Calculated properties

Formula  Case  Functional  Mean static dielectric constant at fixed strain  Lowest principal static dielectric constant at constant strain  Intermediate principal value of the clamped static dielectric tensor  Highest principal component of the static clamped-strain permittivity
monoclinic (P21/c) ZrO2 with Se on 6.25% of the anion sites  Zr₃₂O₆₀Se₄ periodic cell, no epitaxial constraint, relaxed lattice  DFT (LDA)  23.0  18.4  25.0  25.5